Computed values

| formula | symmetry | method | direction-averaged hole mass mh (harmonic mean) [m_e] |
|---|---|---|---|
| monoclinic C8H18N2Se4 | C2/m | r²SCAN+D3(BJ) | 2.338 |